Calculated properties

compound & space group & functional & absorption of a small sphere in water (400 to 700 nm) [μm²/μm³] & absorption of a small sphere in water (700 to 1350 nm) [μm²/μm³] \\
\hline
In2AuNi & Imm2, orthorhombic & DFT (r2SCAN) & 17 & 4.5 \\